DFT results

At the DFT (r2SCAN) level, barium iridate (#194) shows an Im ε_inter at ħω = 3 eV of 0.53 and an Im ε_inter at ħω = 5 eV of 1.3.
According to r2SCAN+rVV10 shifted to the HSE06 gap, C30H28O4S4 (P-1) has an index of refraction at 589 nm along a principal axis tilted 25° from a of 1.73, a refractive index for 589 nm light polarised at an angle of 33° to the b-axis of 1.93 and a n(589 nm) at 15° from c of 2.07.
At the r2SCAN+rVV10 level, the lithium calcium hafnium chloride Li2CaHfCl8 (#2) shows a Ca quadrupolar coupling magnitude of 2.90 MHz, a highest NQR transition frequency for Ca of 0.568 MHz, a Hf-site Vzz of 16.1 ×10²¹ V/m², a η of the EFG at Hf of 0.57, a Hf quadrupolar coupling magnitude of 1313 MHz and a highest NQR transition frequency for Hf of 272 MHz.
According to hybrid DFT (HSE06), SnF4 (P21/c) has a calculated VBM–CBM gap of 5.90 eV.